Computed values

compound; space group; system; theory; result
In5GaS6; -; sheet; r²SCAN; "⟨dNN⟩ 2.474 angstrom; z_max − z_min of the atomic positions 5.217 angstrom; a-axis length 3.826 angstrom; b 19.93 angstrom; mean bond length between the S site and its 3 nearest neighbours 2.496 angstrom"
InSbSTe2; No. 6; cell parameters taken from BiSbSTe2; PBEsol; "⟨dNN⟩ 2.769 angstrom; mean bond length between the In site and its 6 nearest neighbours 2.935 angstrom"
ZrNb7N8; No. 12; under biaxial strain of +2% in the (010) plane, other dimensions fixed; PBE; "⟨dNN⟩ 2.222 angstrom; shortest N–X distance (X in the first shell) 2.204 angstrom; distance from N to its farthest first-shell neighbor 2.423 angstrom"
Mn5NiSnGe; Amm2; -1.5% uniaxial strain along [001], other dimensions held; PBE; "⟨dNN⟩ 2.502 angstrom; shortest Ni–X distance (X in the first shell) 2.501 angstrom; distance from Ni to its farthest first-shell neighbor 2.766 angstrom"